DFT results

formula & symmetry & functional & result \\
\hline
MoCr$_{2}$Pd$_{9}$ & P4/mmm, tetragonal & DFT-r2SCAN & ρλ product along the least favorable axis 15.6 ×10⁻¹⁶ Ω m² \\
PdPtTe$_{3}$ & R$\bar{3}$m, rhombohedral & r²SCAN+rVV10 & ρλ product along the least favorable axis 46.1 ×10⁻¹⁶ Ω m² \\
La$_{5}$Al$_{2}$Te$_{2}$ & Cmce, orthorhombic & r²SCAN+rVV10 & ρλ product along the least favorable axis 58.2 ×10⁻¹⁶ Ω m²; transport spin polarization 19 % \\
Ti2ReB2 & P4/mbm & DFT-r2SCAN & ρλ product along the least favorable axis 29.4 ×10⁻¹⁶ Ω m² \\
EuCoAs2 & Cmcm & DFT-r2SCAN & ρλ product along the least favorable axis 36.2 ×10⁻¹⁶ Ω m² \\
ScMg3Pd2 & Pmc21 & DFT-r2SCAN & ρλ product along the least favorable axis 18.1 ×10⁻¹⁶ Ω m² \\
Sr$_{2}$Al$_{2}$Ge$_{2}$P & C2/m, monoclinic & DFT-r2SCAN & ρλ product along the least favorable axis 78.5 ×10⁻¹⁶ Ω m² \\
Mn6Co5Ru & Immm & DFT-r2SCAN & ρλ product along the least favorable axis 15.4 ×10⁻¹⁶ Ω m²; transport spin polarization 33 % \\